Computed values

Compound	Case	Theory	Remark	log10(rate on oxidised TiN / rate on SiO$_2$) at 150 °C
TiN(111) with a full O layer on the sites of the next N layer and one third of the O terminated by H, versus amorphous SiO$_2$ (4.1 OH/nm²)	initial uptake of HfCl4 after the inhibitor acetic acid (100 Pa; a layer with a one-molecule gap in each cell wherever it stays), precursor at 10 Pa	transition-state theory on optB88-vdW//r2SCAN+rVV10 (no better than guessing on published processes)	r2SCAN+rVV10 missed its lab check on sticking probabilities; first steps on ideal surfaces, not a film's selectivity; one patch of a glass that a learned potential made; the slab has a lower form; this approach missed its lab check on selectivity; uptake on SiO2 may be too low; uptake on oxidised TiN is rough	0.0